BEEF-vdW gives Mg3Cu2In2 (space group R-3m) a V/N of 20.1 A^3/atom.
r2SCAN+D3(BJ) gives C12H12Cl4AuN2 (space group P-1) (at 1 GPa) a V/N of 11.0 A^3/atom.